Calculated properties

formula, space group, system, functional, remark, result
gas-phase protolysis MoO2(acac)2 + HI → MoO2(acac)I + Hacac, -, "Hacac: acetylacetone (enol), acac: acetylacetonate", PW6B95-D3(BJ)//ωB97X-D3(BJ), the same calculation in ωB97M-V missed its lab check on transition metals' reaction enthalpies, ΔHr(T = 298 K) 12.6 kJ/mol
"fluorinated wurtzite ZnO(0001), with 5.6 bridging F per nm²", -, "etch step *ZnF + *O + HF(g) + HF(g) → *ZnF-F + *O-H + HF(g), where F is shared with Zn and Zn (HF splitting its H-F bond over ZnF and O, with a second HF as the proton's relay), at a site with one O that starts bonded to Zn at 1.95, Zn at 2.01, Zn at 2.04 and Zn at 2.05 Å, 1.08 nm² cell", r²SCAN+rVV10, not checked against measurements; the polar slab has an unscreened field, overall reaction energy (isolated reactants to isolated products) -1.02 eV
the reaction W((CH3)3CN)2(N(CH3)2)2(g) → W(s) + 2 CH3C(CH2)CH3(g) + 2 CH3NCH2(g) + 2 H2(g) + N2(g), -, -, r²SCAN+rVV10//rev-vdW-DF2, "this method missed its lab check, putting depositions too far uphill", ΔEel for the reaction 4.77 eV; reaction free energy at 200 °C with each gas at 1 bar -0.27 eV; reaction free energy at 300 °C with each gas at 1 bar -1.16 eV; reaction free energy at 400 °C with each gas at 1 bar -2.05 eV
(0001) face of AlN with 0.75 F per topmost Al atom, -, "etch step *AlF2 + *N + HF(g) + HF(g) → *AlF2-F + *N-H + HF(g), where F is shared with Al (HF splitting its H-F bond over AlF2 and N, with a second HF as the proton's relay), 1.00 nm² cell", rev-vdW-DF2//r²SCAN+rVV10, not checked against measurements; other bonds change too; the polar slab has an unscreened field, overall reaction energy (isolated reactants to isolated products) -1.23 eV
gas-phase oxidative addition Ru(chd)(CO)2 + PH3 → RuH(PH2)(chd)(CO)2, -, "chd: 1,3-cyclohexadiene", PW6B95-D3(BJ)//ωB97X-D3(BJ), "the same calculation in ωB97M-V missed its lab check on transition metals' reaction enthalpies; a species has a lower, rearranged form; the path may end in a higher isomer of the product", ΔHr(T = 298 K) -68.0 kJ/mol
silicon monovacancy near the interface of Si4O5N2 with the (001) face of silicon, -, "3.4 Å into the Si from interface 1, at a site bonded to 4 Si, Fermi level at the VBM of Si, against Si", DFT-r2SCAN, one site in one model; a nearby site is lower; a lower state of another sort isn't counted; not converged with the cell's size; not checked against measurements, defect formation energy in charge state -2 5.48 eV
α-cristobalite SiO2(101) with a single-silanol surface concentration of 4.9 × 10¹⁴ cm⁻², -, "reaction O-SiHCl2* + H2O2 → O-SiHCl(OOH)* + HCl (co-reactant's ligand exchange; following O-H* + SiHCl3 → O-SiHCl2* + HCl; the grafted Si is bonded to one O of the surface), 1.63 nm² cell", r²SCAN+rVV10, -, "saddle-point distance R(Si···O) of the bond formed in the reaction 1.76 Å; saddle-point distance R(H···O) of the bond formed in the reaction 1.37 Å; saddle-point distance R(H···Cl) of the bond formed in the reaction 2.00 Å; transition-state O-H bond length, shorter of the two bonds broken 1.00 Å; interatomic O-H distance at the TS for the longer of two bonds that break 1.09 Å; saddle-point distance R(Si···Cl) of the bond broken in the reaction 2.69 Å"
clean 4H-SiC(11-20) surface, -, "N atom (bonded to 2 C and Hf) of intact adsorbed Hf(NMe2)4, coverage 0.93 per nm²", PBEsol ΔSCF on r²SCAN+rVV10 geometries, "not checked against measurements; partly dissociated, with a bond stretched by over 18%", "N 1s XPS peak shift in binding energy, with N bonded to 2 C and one Hf in vapor-phase Hf(NMe2)4 set to zero 1.42 eV"
rutile SnO2, #136, "gallium-gallium pair (Ga_Sn–Ga_Sn), charge -1, spin 1/2, about Cs symmetry, nucleus: Sn with 6 O at 2.06 to 2.08 Å, 4.68 Å from the atom with the most spin", PBEsol on HSE06 geometries, the isotropic part lacks core polarization, ¹¹⁹Sn isotropic hyperfine parameter 36.1 MHz; ¹¹⁹Sn dipolar hyperfine coupling T (A∥ = a_iso + 2T) 0.56 MHz
bixbyite Y2O3(111) fluorinated to 3.1 bridge-bonded F atoms nm⁻², -, "C atom (in C2H5S; bonded to 3 H and C) of reacted EtSH (split into C2H5S (on Y) and H (on O)), coverage 0.52 per nm²", r²SCAN ΔSCF on r²SCAN+rVV10 geometries, "its lab check passed, but had no case like this; other products may be lower", "C 1s BE (vs. E_vac of the adsorbate-free surface, one-point calibration to experiment) 289.56 eV"
a free-standing (110) film of 4 cation layers cut from non-polar orthorhombic (Pbcn) Hf0.5Zr0.5O2, -, "indexed on a 5.0 × 5.7 × 5.2 Å cell, Hf and Zr in alternate planes, with 3 H2O taken up on each face per 39 Å² cell", r²SCAN+rVV10, not checked against measurements; it may have no barrier to the lower form; some molecules are loosely bound and turn easily; sensitive to the arrangement of H; only metastable, average Bader charge per cation in cation layer 1 from the higher-E_vac surface 2.69 e; average Bader charge per cation in cation layer 2 from the higher-E_vac surface 2.68 e; average Bader charge per cation in cation layer 3 from the higher-E_vac surface 2.68 e; average Bader charge per cation in cation layer 4 from the higher-E_vac surface 2.69 e
2H-WSe2 (P63/mmc) with Re on 12.5% of the W sites (2.0×10²¹ cm⁻³), -, "bulk layered crystal, periodic array of neutral dopants, at the undoped r2SCAN+rVV10 lattice, site symmetry mm2, no spin-orbit coupling", TASK on r²SCAN+rVV10 geometries, "not checked against measurements; another form is close in energy, and other methods may prefer it; its carriers are neither clearly free nor bound", "mean E − E_VBM of the Re d level in the CB 2.13 eV; Re d-band minimum in the conduction band (relative to EV) 1.52 eV; top of the Re d states in the conduction band, measured from the valence band maximum 2.77 eV; degree of filling of the Re d-derived band lying in the conduction band 0.0 %; weight on the Re site of the Re d level in the CB 33 %"
grain-boundary diffusion of C along the Σ11 (113)[1-10] symmetric tilt boundary of fcc Ir, -, -, DFT-r2SCAN, this method missed its lab check, energy change on segregation from the lowest-energy site in bulk Ir (negative if energetically favourable) -0.56 eV
OsAl, Pm-3m, Ta on Os's site, PBEsol on r²SCAN geometries, not checked against measurements, "defect formation energy of dissolved Ta, chemical potentials fixed by bulk Ta and bulk Os 0.42 eV"
polar orthorhombic Hf0.75Zr0.25O2 (space group 29) with cation-site Sc at 12.5% and compensating O vacancies on 3.12% of the O sublattice, -, "stress-free, one quasi-random Hf21Zr7Sc4O62 cell", DFT-HSE06, not checked against measurements, direction-averaged optical permittivity 4.40
m-HfO2, -, "scandium-niobium pair (Sc_Hf–Nb_Hf), charge -1, spin 1/2, about C1 symmetry, nucleus: Hf with 7 O at 2.05 to 2.25 Å, 3.4 Å from the atom with the most spin", PBEsol on HSE06 geometries, -, spin density integrated over the atom's Voronoi cell 0.013 electrons
reaction Al(Me-amd)Cl* → Al(Me-amd)* + Cl* on Al-terminated Ni2Al3(10-11), -, "Me-amd: N,N'-dimethylacetamidinate", r²SCAN+rVV10//rev-vdW-DF2, this method puts whole depositions too far uphill, "surface reaction energy ΔE, each adsorbate in its own cell 0.23 eV"
β-Si3N4(0001) with 6.0 NH2/nm² and 6.0 NH/nm², -, "band of the antisymmetric N-H stretch of weakly hydrogen-bonded NH2 bonded to Si (2 modes per cell) at the reacting site after the step N-H* + SiPh(OMe)3 → N-SiPh(OMe)2* + MeOH, 1.5 nm² cell", r²SCAN+rVV10, such values missed their lab check in r2SCAN+rVV10; the product may have lower forms, harmonic freq. (intensity-weighted avg.) 3588 cm⁻¹; ω_harm (D in place of H) 2644 cm⁻¹
F transport along the (11-22)/[1-100] symmetric tilt grain boundary in hexagonal close-packed Ru, -, -, DFT-PBEsol, the same calculation in r2SCAN missed its lab check, sum of migration energy along [1-100] and any defect formation energy 2.56 eV; sum of migration energy along [11-2-3] and any defect formation energy 1.79 eV; activation energy in the easiest direction minus the bulk value -0.13 eV; activation energy of the triple product sδD_gb minus that of bulk diffusion (easiest direction) -1.12 eV
bixbyite In2O3, #206, "substitutional nitrogen on the oxygen site (N_O), net spin 1 μB at charge +2 and 0 μB at charge +1", HISS, one charge is never the lowest (negative U); this method missed its lab check, (+2/+1) defect level above the top of the valence band 2.11 eV; (+2/+1) defect level below the bottom of the conduction band 1.43 eV
amorphous Ga-Zn-O with Ga:Zn = 1:1, -, "Ga atom (bonded to 4 O at 1.79 to 1.88 Å), defect-free, quenched sample 7", r²SCAN with semicore states, such values missed their lab check; a learned potential made the glass, ⁷¹Ga quadrupole coupling constant (C_Q) -20.4 MHz
Ga3AlP4, #215, "substitutional lanthanum on the aluminum site (La_Al), an ordered alloy", DFT-r2SCAN, -, "nearest-neighbour La–P distance, charge state +1 2.72 Å; magnitude of the La displacement from its lattice site for defect charge +1 0.58 Å"
monoclinic ZrO2, -, "substitutional gold on the zirconium site (Au_Zr), charge +1, atom: Au with 6 O at 1.97 to 2.10 Å, part of the defect", r²SCAN ΔSCF, "such values missed their lab check, which had only other elements; the frozen core may make Au's shifts too large; less sure, as charge may have moved towards the hole", Au 4f core-level binding energy shift relative to substitutional Au on the Zr site in charge state -3 4.72 eV; core-hole screening contribution to the Au 4f binding-energy shift with respect to substitutional Au_Zr with charge -3 -1.16 eV
RuAl, Pm-3m, "Os on Ru's site, rich limits set by the pure elements or spontaneous vacancies, ignoring other compounds", DFT-r2SCAN, not checked against measurements, "defect formation energy of dissolved Os, Ru-rich chemical potentials, bulk Os reference 0.54 eV; defect formation energy of dissolved Os, Al-rich chemical potentials, bulk Os reference -0.88 eV"
an extra Zr atom in amorphous Ta39Al14N47, -, "relaxed from the largest voids, mean over sites", RPBE on r²SCAN geometries, not checked against measurements; a learned potential made the glass, solution energy referenced to bulk Zr -0.34 eV
clean NiAl(110) surface, -, "ordered monolayer of the thiol C12H23F3S (R-SH → RS* + ½ H2, R = 12,12,12-trifluorododecyl), 4.33 molecules per nm², 1 per cell", rev-vdW-DF2, this kind of calculation missed its lab check; such tilts were far too large, θ_tilt of the chains (vs surface normal) 39 deg
a free-standing (100) film of 6 cation layers cut from rutile (P42/mnm) GeO2, -, "2×2 cell, with 3 HF taken up on each face per 51 Å² cell", one-shot HSE06 on r²SCAN+rVV10 orbitals and geometries, not checked against measurements; sensitive to the arrangement of H; the k-mesh can miss a band edge, ionisation energy on the higher-vacuum-level side 9.43 eV; depth of the valence band maximum below the lower of the two surface vacuum levels 8.90 eV; EEA on the high-vacuum-level side of the film 5.35 eV; EEA on the low-vacuum-level side of the slab 4.82 eV; calculated band-gap energy (counting any surface states) 4.08 eV
"amorphous mixed oxide of indium, gallium and zinc in the atomic proportions 3:1:1", -, "In atom (with a share of the trapped electrons; neighbours O at 2.14, 2.15, 2.18 and 2.32 Å; nearest metal Ga at 2.59 Å; 2.27 Å from the defect) at an O vacancy holding one H (charge -1; as H on metal; the missing O was bonded to 2 In, 1 Ga and 1 Zn; nearest metals Zn at 2.0 Å, Ga at 2.1 Å, In at 2.3 Å, In at 2.5 Å and In at 3.2 Å)", DFT-r2SCAN, "a learned potential made the glass; it may ionize in a larger cell; metals trap two of the electrons, and in HSE06 such forms are almost never as stable as charge +1", Δns in the atomic sphere relative to the same atom without the defect 0.15
glassy InGaZnO4, -, "O atom (neighbours Ga at 1.87 Å (which has 4 O), Zn at 1.95 Å (4 O), Zn at 2.24 Å (5 O), In at 2.26 Å (6 O); 2.58 Å from the defect) at an O vacancy (charge +2; the missing O was bonded to 1 In, 1 Ga and 2 Zn; nearest metals Zn at 2.2 Å, Zn at 2.4 Å, Ga at 2.5 Å, In at 2.6 Å and Ga at 3.5 Å), 1 eV broadening, energy scale calibrated to ZnO's measured peak", r²SCAN with half a core hole, such values missed their lab check; a learned potential made the glass, "O K-edge absorption threshold (taken at a cross-section of 0.25 Mb) 532.37 eV; E_centroid (O K-edge XAS, 528–548 eV) 538.62 eV; O K-edge XAS peak position (1st of 3 peaks) 534.1 eV; O K-edge XAS peak position (peak 2 of 3) 539.4 eV; O K-edge XAS peak energy E_peak (3rd of 3) 544.8 eV"
clean nickel (111) surface, -, "ordered monolayer of the phosphonic acid C11H26NO3P (R-PO(OH)2 → RPO3H* + ½ H2, R = 11-aminoundecyl)", BEEF-vdW on rev-vdW-DF2 geometries, this kind of calculation missed its lab check, "most favourable monolayer density in terms of energy per molecule (of 3.21, 3.85 and 4.81) 4.81 molecules/nm²"
polar orthorhombic HfO2 (space group 29) with cation-site Mg at 3.12% and compensating O vacancies on 1.56% of the O sublattice, -, "clamped to the polar phase's (001) plane at +2% biaxial strain, in its own lowest orientation, one quasi-random Hf31MgO63 cell", r²SCAN+rVV10, -, "cell volume normalized per cation site 33.80 Å³; (σxx + σyy)/2 with z along the plane normal, tensile positive 5.9 GPa"
1T-HfS2, -, substitutional sodium on the hafnium site (Na_Hf), r²SCAN+rVV10 with HSE06 band edges, a further charge may be stable, lowest stable defect charge state -3 e